Simulation summary

crystal	symmetry	system	theory	remark	result
HfZrO₄ (hafnium zirconate)	Pc	Au_Hf center, polar orthorhombic phase, Hf and Zr in alternate (001) planes, charge 0, spin 1/2, about C1 symmetry, nucleus: O with 1 Au at 2.04 Å, 2 Zr at 2.20 to 2.31 Å and 1 Hf at 2.29 Å, 2.85 Å from the atom with the most spin	DFT-HSE06	-	net p spin on the atom (in its PAW sphere) 0.022 electrons
the aqueous oxidation of the Si-Si bond of Si(NH2)3-SiH3 (a cluster model of silicon-rich nitride) by HO2⁻	-	3 further explicit waters, etchant at 1 mol/L, multistep oxidation	r²SCAN-D4/SMD//B3LYP-D4	this method missed its lab check; the change with temperature is unreliable	log10 of the Eyring rate per bond in s⁻¹ (80 °C, 1 mol/L of etchant) 6.0
monoclinic HfO2	P21/c	Nb on Hf's site next to Sn on Hf's site, charge 0, spin 1/2, about C1 symmetry, nucleus: Nb with 7 O at 1.98 to 2.27 Å, part of the defect and with the most spin	PBEsol on HSE06 geometries	not checked against measurements	quadrupole coupling eQVzz/h of ⁹³Nb 103 MHz
GaAs (gallium monoarsenide)	-	Ga_As-S_As complex, charge 0, Cs symmetry, atom: the defect's S, with 4 Ga as neighbours	DFT-r2SCAN	a nearby empty level may soften the modes too much	single-atom (Einstein) wavenumber (stiffest axis, with all other atoms held) 254 cm-1; single-atom (Einstein) wavenumber (middle axis, with all other atoms held) 238 cm-1; single-atom (Einstein) wavenumber (softest axis, with all other atoms held) 221 cm-1; single-atom (Einstein) wavenumber (stiffest axis, with all other atoms held, 64-site cell, one k-point) 252 cm-1
additional Ar atom in a-Ta₄N₅	-	mean of the model structures	r²SCAN on a learned potential's geometries	a learned potential made the glass; too high, as those sites weren't relaxed in DFT	median energy of its other sites above the most stable 5.02 eV
H⁺ release from [Fe(C₃H₄N₂)₂(H₂O)₄]³⁺ to form [Fe(C₃H₄N₂)₂(OH)(H₂O)₃]²⁺ in aqueous solution	-	ligand, in any protonation state: pyrazole	PBE0-D3(BJ)/SMD//B3LYP-D4 with no outer waters and a literature proton hydration energy	the same calculation in ωB97M-V/SMD missed its lab check; the method's mean absolute error on like measurements is 4.1 log units	pKa at 25 °C -4.2
h-BN	P63/mmc	B on N's site, at the measured lattice, charge -1, spin 1/2, about C3v symmetry, nucleus: N with 3 B at 1.44 to 1.45 Å, 4.08 Å from the atom with the most spin, mean of 3 alike	DD-PBE0 on HSE06 geometries	-	isotropic ¹⁴N hyperfine coupling a 0.40 MHz; axial ¹⁴N hyperfine coupling b (A∥ = a + 2b) 0.22 MHz; quadrupole coupling eQVzz/h of ¹⁴N -0.15 MHz; net spin on the atom (in its Voronoi cell) 0.004 electrons
near-interface Ge dangling-bond defect backed by one Ge and two Si at SiO₂ on relaxed Si₀.₂₅Ge₀.₇₅(001)	-	1.4 Å into the Si0.25Ge0.75 from interface 1, total charge 0, reaction: Ge• + H2 → Ge-H + H	DFT-r2SCAN	one path at one site in one model; the same calculation in HSE06 missed its lab check	reaction energy from separated reactants to separated products 1.57 eV